Computed values

Within r2SCAN, GeNb2O5 (space group P2_1/c) is found to have a net magnetic moment μ of 0.00 μB/atom. Within r2SCAN, MnAl3Ge (space group Cm) is found to have a net magnetic moment μ of 0.00 μB/atom. V2AsO6 (space group Pc) was studied in r2SCAN+U, where its calculated direct band gap equals 0.68 eV. Within r2SCAN+rVV10, ZnScInSe4 (space group I4/mcm) is found to have a formation enthalpy of -0.93 eV/atom. La2NiO4 (space group Cmce) was studied in r2SCAN+U, where its formation enthalpy equals -3.04 eV/atom. O4Al4F16 (space group P-1) was studied in r2SCAN+rVV10, where its largest atomic magnetic moment equals 0.30 Bohr magnetons, its spontaneous magnetization equals 0.00 T and its energy gain of the FM state over the most stable alternative spin configuration equals -4 meV per magnetic atom. Within PBEsol, the Fe-Co-Rh-Al compound Fe2CoRhAl4 (space group R-3m) is found to have a ρ of 6.69 g cm⁻³, an energy relative to competing phases of 20 meV/atom and a Fermi-level density of states of 0.74 per eV per atom. Within r2SCAN+rVV10, the cobalt iron ruthenium sulfide Co2FeRuS5 (space group I-4) is found to have a volume of 15.5 Å^3/atom. Within r2SCAN+rVV10, spinel Sc2MgSe4 is found to have a volume of 24.6 Å^3/atom. Within r2SCAN, the Cr-Mn-Pd compound CrMn2Pd (space group Cmcm) is found to have a formation enthalpy of -0.24 eV/atom. TaMgSbO6 (space group Pbcn) was studied in r2SCAN+rVV10, where its calculated energy band gap equals 3.07 eV. Within r2SCAN, Ti5Si3 (space group I4/mcm) is found to have a largest atomic magnetic moment of 0.43 Bohr magnetons, a spontaneous magnetization of 0.00 T, a magnitude of the spin polarization at the Fermi level of 0.00 % and an energy gain of the FM state over the most stable alternative spin configuration of -16 meV per magnetic atom. Within r2SCAN, a (1 0 1) slab of yttrium niobium oxide YNb2O6 (space group Pnma) is found to have a surface energy of 1.21 J m⁻². Within HSEsol, the Th-Ni-Bi compound Th3Ni3Bi4 (space group I-43d) is found to have a formation enthalpy of -0.88 eV/atom. Within r2SCAN+U, the copper molybdenum oxide Cu2MoO5 (space group P-1) is found to have a ρ of 5.14 g cm⁻³ and an energy relative to competing phases of 59 meV/atom. Within r2SCAN, the yttrium rhodium zinc silicide YRhZnSi (space group Pna2_1) is found to have a ρ of 6.91 g cm⁻³, an energy relative to competing phases of 115 meV/atom, a cohesive energy per atom of 4.73 eV/atom and a Fermi-level density of states of 0.30 per eV per atom.